According to OFR2, a substitutional tantalum impurity at the hafnium site in La3HfBi5 (P6_3/mcm, #193) (1 of 4 replaced) has a density of states within about 0.4 eV of the Fermi level of 0.322 states/eV per atom.
At the rVV10 level, ZrSn2PtSe8 (C2) shows a formation energy of -0.53 eV/atom.
According to rMS-RPBEl, a neutral beryllium self-interstitial in NaLiBe2As2 (P-3m1, #164) (54-atom supercell, elemental reference states) (remark: doubtful: it includes the strain energy of another functional's geometry) has a formation energy of 2.92 eV.
At the LAK level, the (110) surface of Sr2PtH6 (Cmce) (10.3 Å film) shows an electron affinity of 1.69 eV.